Computed values

DFT-PBE run on cubic CuAlCr₄S₈ [No. 216] finished: formation energy = -0.76 eV/atom
DFT-PBE run on B2 TiRu (remark: without LO-TO splitting) finished: highest zone-center phonon = 220 cm-1
DFT (LDA) run on monoclinic cesium strontium chloride (CsSrCl₃) [No. 8], uniaxial [100] strain of +0.75% finished: calculated smallest direct gap = 4.893 eV
DFT-PBEsol run on tetragonal CaCu₂Si₂ [No. 139] finished: density of states within about 0.2 eV of the Fermi level = 0.301 states/eV per atom, Drude plasma energy (mean over directions) = 5.907 eV, Drude plasma energy (in the basal plane) = 5.512 eV, Drude plasma energy (along c) = 6.627 eV, resistivity times mean free path, ρλ (mean over directions) = 12.09 10⁻¹⁶ Ω m², resistivity times mean free path, ρλ (in the basal plane) = 13.87 10⁻¹⁶ Ω m²
DFT-PBEsol run on cubic lead metastannate (PbSnO₃) [No. 221], in the unit cell of PbTiO₃ finished: mean distance to the nearest neighbour = 2.122 Å, mean distance from the Sn site to its 6 nearest neighbours = 1.960 Å
DFT-PBEsol run on trigonal ordered Hg₀.₅Cd₀.₅S₀.₅Te₀.₅ [No. 156], uniaxial [112̄0] strain of +1.5% finished: lattice constant a = 4.356 Å, lattice constant c = 7.149 Å, density = 6.607 g/cm³, mean distance to the nearest neighbour = 2.616 Å, shortest distance from S to its first shell of neighbours = 2.547 Å, longest distance from S to its first shell of neighbours = 2.616 Å
GFN1-xTB (tight binding) run on hexagonal ordered W₀.₅Mo₀.₅SSe [No. 187], (0001) plane strained biaxially by -2.4% (remark: doubtful: it relaxed to a cell whose proportions differ from the given one's by over 8%) finished: lowest optical phonon at the zone centre (negative if imaginary) = 23.22 cm⁻¹
GFN1-xTB (tight binding) run on monoclinic Si₂GeN₄ [No. 11] finished: calculated smallest direct gap = 3.885 eV
DFT-PBEsol run on tetragonal MgVPCl [No. 123], in the unit cell of MgVPBr finished: largest spin moment on one atom = 2.611 μB
DFT-PBE run on monoclinic In₅AlP₆ [No. 6], +2% (001) biaxial strain, out-of-plane dimension fixed finished: electron effective mass = 0.05 m_e
BLYP run on rhombohedral BiIn₂GaS₆ [No. 146] finished: electron effective mass = 0.92 m_e
DFT (LDA) run on trigonal Ge₃Br₂I₄ [No. 164], (0001) plane strained biaxially by +1% finished: calculated smallest direct gap = 1.098 eV
DFT (LDA) run on rhombohedral AlBAs₂ [No. 160], uniaxial [0001] strain of +1.5% finished: energy relative to the unstrained cell = 2.689 meV/atom, uniaxial stress, positive in tension = 3.214 GPa
DFT-PBEsol run on trigonal VW₇N₈ [No. 156], [0001] axis strained by +1.5%, remaining dimensions unchanged finished: mean distance to the nearest neighbour = 2.144 Å, shortest distance from W to its first shell of neighbours = 2.144 Å, longest distance from W to its first shell of neighbours = 2.223 Å
PET-OMat-S (machine-learned potential) run on FeGa2Se4 [I-42m] finished: elastic constant C44 = 25.75 GPa, Poisson's ratio (Hill average) = 0.265, longitudinal speed of sound in a polycrystal = 3.626 km/s, transverse speed of sound in a polycrystal = 2.049 km/s, elastic Debye temperature = 232.5 K
revPBE run on ZrO2 [P42/nmc], +1% uniaxial strain along [100] finished: calculated band gap = 4.03 eV [measured: unstrained ZrO2 (tetragonal, P42/nmc): band gap = 5.8 eV]